orthorhombic Ga2B3P5 (Imm2) (+1.2% [001] uniaxial strain) was studied in PBE (remark: doubtful: the gap is so narrow that the bands may be inverted), where its hole mass (harmonic mean over directions) equals 0.308 m_e. monoclinic ordered Ge1.5Si1.5N4 (Cc) was studied in PBE (remark: doubtful), where its hole mass (harmonic mean over directions) equals 1.400 m_e. Within r2SCAN, a 2D slab of SnGe5Te3Se3 is found to have a hole mass (harmonic mean over directions) of 0.336 m_e. Within PBEsol, tetragonal MgPbZrHfO6 (I-4) is found to have a hole mass (harmonic mean over directions) of 0.903 m_e. Within PBE+D3, tetragonal Li2SrGeS4 (I-42m) (under biaxial strain of -1.6% in the (001) plane) is found to have a hole mass (harmonic mean over directions) of 0.870 m_e, an energy relative to the unstrained cell of 2.882 meV/atom and a mean in-plane stress, positive in tension of -1.352 GPa. Within LDA, tetragonal Ba2MgCl4I2 (I4/mmm) is found to have a hole mass (harmonic mean over directions) of 1.229 m_e. Within PBEsol, rhombohedral ScBi2GaO6 (R-3) (-3% equibiaxial strain in (0001), other strain components zero) (remark: doubtful) is found to have a hole mass (harmonic mean over directions) of 1.460 m_e. A 2D slab of ordered PtSe0.25S1.75 (under an in-plane biaxial strain of +2%) was studied in r2SCAN, where its hole mass (harmonic mean over directions) equals 0.924 m_e, its energy relative to the unstrained cell equals 10.48 meV/atom and its mean in-plane stress, positive in tension equals 2.270 N/m. Within PBEsol, tetragonal Ga2AlP3 (I-4m2) is found to have a hole mass (harmonic mean over directions) of 0.250 m_e, a shear modulus (Hill average) of 50.30 GPa, a Young's modulus (Hill average) of 126.2 GPa, an elastic constant C11 of 162.2 GPa and an elastic constant C12 of 32.52 GPa. rhombohedral BiIn3O6 (R3) was studied in LDA, where its hole mass (harmonic mean over directions) equals 2.196 m_e, its shear modulus (Hill average) equals 54.16 GPa, its Young's modulus (Hill average) equals 145.4 GPa, its elastic constant C11 equals 265.9 GPa and its elastic constant C12 equals 154.1 GPa. delafossite AgTaN2 (under biaxial strain of -1% in the (0001) plane) was studied in mBJ, where its hole mass (harmonic mean over directions) equals 0.411 m_e. trigonal Pb2HgI6 (P3m1) was studied in PBEsol, where its hole mass (harmonic mean over directions) equals 0.890 m_e. Within PBEsol, LaScF6 (P-3m1) (remark: doubtful) is found to have a hole mass (harmonic mean over directions) of 1.676 m_e. Within PBEsol, monoclinic In2GaAlN4 (Cm) (-0.75% [100] uniaxial strain) is found to have a hole mass (harmonic mean over directions) of 0.234 m_e, an energy relative to the unstrained cell of 0.689 meV/atom and a uniaxial stress, positive in tension of -2.000 GPa. Within PBEsol, BeZn2S2Se (P3m1) is found to have a hole mass (harmonic mean over directions) of 0.352 m_e. Pb8S6SeTe (R-3m) was studied in SCAN (remark: doubtful), where its hole mass (harmonic mean over directions) equals 0.139 m_e. orthorhombic Si2GeO6 (C222) (+2% equibiaxial strain in (010), other strain components zero) was studied in mBJ (remark: doubtful), where its hole mass (harmonic mean over directions) equals 3.917 m_e. Within r2SCAN+D3(BJ), monoclinic W4S3Se4Te (Cm) (-0.8% [010] uniaxial strain) is found to have a hole mass (harmonic mean over directions) of 0.865 m_e, an energy relative to the unstrained cell of 0.864 meV/atom and a uniaxial stress, positive in tension of -1.668 GPa. orthorhombic Sc3YAl2N6 (Pmm2) was studied in r2SCAN, where its hole mass (harmonic mean over directions) equals 0.396 m_e. cubic perovskite RbPbBr3 was studied in SCAN, where its hole mass (harmonic mean over directions) equals 0.160 m_e. Within r2SCAN, rhombohedral KNbS3 (R3m) is found to have a hole mass (harmonic mean over directions) of 0.664 m_e. Within PBE, tetragonal ordered Mg0.6Zn0.4S (I4/mmm) (at 20 gigapascals) is found to have a hole mass (harmonic mean over directions) of 0.442 m_e. Within PW91, monoclinic ordered MgS0.75Te0.25 (Pm) is found to have a hole mass (harmonic mean over directions) of 0.671 m_e. orthorhombic YSc2In2N5 (Immm) (under biaxial strain of -0.8% in the (001) plane) was studied in PBE, where its hole mass (harmonic mean over directions) equals 0.480 m_e, its energy relative to the unstrained cell equals 1.920 meV/atom and its mean in-plane stress, positive in tension equals -3.035 GPa.